Crystal	System	Theory	Static dielectric constant in the c-plane, strain-clamped	Static dielectric constant along c at fixed strain
wurtzite AlN with Mg on 8.33% of the cation sites and Ta on 4.17% of the cation sites	stress-free, one quasi-random Al42Mg4Ta2N48 cell	r2SCAN+rVV10	8.12	9.80